Calculated properties

When C1 Ge8 Sn1 in No. 8 is calculated with BLYP (remark: doubtful: it includes the strain energy of another functional's geometry), the formation energy is 0.31 eV per atom.

When PdNiIn3 in P-3m1 is calculated with PBEsol, the formation energy is -0.34 eV per atom.

We ran r2SCAN+rVV10 on YScAg4 in Cmmm and found that its formation energy is -0.30 eV per atom.

When Ga1 In2 La3 in No. 164 is calculated with r²SCAN, the formation energy is -0.62 eV per atom.

We ran TPSS on BaHfAs2O8 in P-3 (remark: doubtful: it includes the strain energy of another functional's geometry) and found that its formation energy is -2.21 eV per atom.

We ran LDA on Al3 Fe1 Ti2 in No. 194 (remark: doubtful: it includes the strain energy of another functional's geometry) and found that its formation energy is -0.40 eV per atom.

When Mo1 Nb2 Si2 in No. 127 is calculated with r2SCAN-L (remark: doubtful: it includes the strain energy of another functional's geometry), the formation energy is -0.52 eV per atom.

We ran N12 on S1 Sc3 Se2 in No. 71 (remark: doubtful: it includes the strain energy of another functional's geometry) and found that its formation energy is -1.58 eV per atom.

When Ge2 Mo3 Si4 in No. 139 is calculated with PET-OMat-S (machine-learned potential), the formation energy is -0.34 eV per atom.

When Se8 Sn3 W1 in No. 164 is calculated with optB88-vdW (remark: doubtful: it includes the strain energy of another functional's geometry), the formation energy is -0.26 eV per atom.

We ran HSE06 on stannite Ag2ZnSnS4 and found that its formation energy is -0.47 eV per atom.

When Pt1 S8 Se2 Sn4 in No. 8 is calculated with rVV10, the formation energy is -0.46 eV per atom.

We ran r²SCAN on As1 P2 Sb3 Sc6 in No. 12 and found that its formation energy is -1.38 eV per atom.

We ran MACE-MPA-0 (machine-learned potential) on Fe3 Pd2 Rh1 in No. 65 and found that its formation energy is -0.03 eV per atom.

We ran MACE-MPA-0 (machine-learned potential) on Mg1 Pd4 Sn2 Y1 in No. 166 and found that its formation energy is -0.76 eV per atom.

When Ti6C2O in P42/mnm is calculated with r2SCAN+D3(BJ)-ATM, the formation energy is -1.23 eV per atom.